[r²SCAN+rVV10] bismuth oxyselenide (103) on a tin niobate (11-1) substrate: work of separation = 0.91 J/m², shortest distance across = 2.05 Å, interface dipole = -0.83 eV
[r²SCAN+rVV10] hafnium(0001) on a protactinium(110) substrate: work of separation = 3.76 J/m², shortest distance across = 3.20 Å, contact potential = 0.95 eV
[r²SCAN+rVV10] Cmc21 SrBi2Ta2O9(100) on Fm-3m SrO(100): work of separation = 1.04 J/m², shortest distance across = 2.16 Å, interface dipole = 3.46 eV
[r²SCAN+rVV10] ruthenium diboride (001) on a barium zirconate (100) substrate (remark: this method failed a lab check: work of separation): work of separation = 2.18 J/m²
[r²SCAN+rVV10] barium hydride (100) on a barium telluride (100) substrate: work of separation = 0.57 J/m², shortest distance across = 2.45 Å, interface dipole = 0.61 eV
[r²SCAN+rVV10] P63/mmc C(0001) on F-43m CuI(110) (remark: this method failed a lab check: work of separation): work of separation = 0.22 J/m²
[r²SCAN+rVV10] Pnma YScO3(001) on P-43m Cu3NbSe4(110): work of separation = 0.97 J/m², shortest distance across = 1.89 Å, interface dipole = -0.29 eV
[r²SCAN+rVV10] barium fluoride (111) on a tungsten trioxide (001) substrate: work of separation = 0.19 J/m², shortest distance across = 2.75 Å, interface dipole = 0.08 eV
[r²SCAN+rVV10] PdCoO2(01-12) on a trinickel phosphide (110) substrate: work of separation = 1.93 J/m², shortest distance across = 1.85 Å, contact potential = 0.12 eV
[r²SCAN+rVV10] Ti2AlN(10-10) on a tetragonal germanium dioxide (100) substrate (remark: this method failed a lab check: work of separation): work of separation = 2.69 J/m²
[r²SCAN+rVV10] I-42m Ag2ZnSnS4(001) on P-4m2 AlInP2(001) [zincblende (100)]: work of separation = 1.39 J/m², shortest distance across = 2.42 Å, interface dipole = -0.40 eV
[r²SCAN+rVV10] P6/mmm TaB2(10-11) on F-43m NdPdBi(110) (remark: this method failed a lab check: work of separation): work of separation = 1.84 J/m²
[r²SCAN+rVV10] yttrium sulfide (10-1) on a potassium magnesium fluoride (100) substrate: work of separation = 0.56 J/m², shortest distance across = 2.25 Å, interface dipole = 0.99 eV
[r²SCAN+rVV10] interface between titanium aluminide (101) and scandium phosphate (100) (remark: this method failed its lab check): work of separation = 0.83 J/m², work of adhesion (at most twice the metal's surface energy) = 0.83 J/m², contact angle = 127 degrees
[r²SCAN+rVV10] interface between cobalt aluminide (110) and lithium fluoride (001) (remark: this method failed a lab check: a work of adhesion's change between two substrates): work of separation = 0.25 J/m², work of adhesion (at most twice the metal's surface energy) = 0.25 J/m², contact angle = 155 degrees
[r²SCAN+rVV10] lanthanum dihydride (110) on an YNi2(110) substrate: work of separation = 2.13 J/m², shortest distance across = 1.56 Å, contact potential = -2.23 eV